DFT results

formula & symmetry & functional & remark & enthalpy of formation [eV atom⁻¹] \\
\hline
LaPtNi & Imma & HSE & doubtful: it includes the strain energy of another functional's geometry & -0.78 \\
ZrPtZnIn & F-43m & HSE & doubtful: it includes the strain energy of another functional's geometry & -0.67 \\
NiAs-type NbS & - & RPA@r2SCAN & - & -1.16 \\
MgLuNO & Pmma & r²SCAN & - & -2.35 \\
Ga3AlAsN3 & Pm & MACE-MPA-0 (machine-learned potential) & - & -0.37 \\
Sr4As2HBr & R-3m & r²SCAN & - & -1.44 \\
Ag2BiGaS4 & I-4 & r2SCAN+D3(BJ) & doubtful: it includes the strain energy of another functional's geometry & -0.44 \\
AlB3As4 & Cm & PET-OMat-S (machine-learned potential) & - & 0.04 \\
Ta3Mo & P4/mmm & HSE & - & -0.06 \\
BaCdS2 & R-3m & PET-OMat-S (machine-learned potential) & - & -1.20 \\
Rb3SbSe4 & I-43m & vdW-DF2 & - & -1.01 \\
BiTaS4 & I41/a & r²SCAN & - & -0.66 \\